| Formula | Space group | Functional | Remark | Result |
|---|---|---|---|---|
| NbCo | Pnma | r²SCAN | With all its spins parallel, the crystal lies 40 meV per spin above this order in r2SCAN, which is far less than in the model. So its spins don't follow the model, and none of these values can be relied on | Neel temperature 296 K; mean field temperature 376 K; Curie Weiss temperature -510 K; magnon bandwidth 281 meV; fastest magnon speed 120 km/s; slowest magnon speed 93 km/s |
| rhombohedral PtMgSr₂O₆ | R3̄ | r²SCAN | - | field gradient Vzz (Sr) 1.83 ×10²¹ V/m²; field gradient's asymmetry (Sr) 0.00; quadrupole coupling size (Sr) 13.5 MHz; highest NQR line (Sr) 2.25 MHz; field gradient Vzz (Mg) 0.14 ×10²¹ V/m²; field gradient's asymmetry (Mg) 0.00 |